Computed values

NiAu$_2$Zn$_3$, thin (101)-oriented layer, about 9 Å thick, orientation given in the ordered crystal's axes, with platinum in place of the outermost gold; r2SCAN; calculated E$_{gap}$: 0.00 eV
BaYPt$_2$P$_2$ in P$\bar{3}$m1, no. 164, (11$\bar{2}$0)-oriented surface, 8.2 Å thick film; WC (remark: doubtful); density of states N(E) averaged over approximately E$_F$ ± 0.2 eV: 0.695 states/eV per atom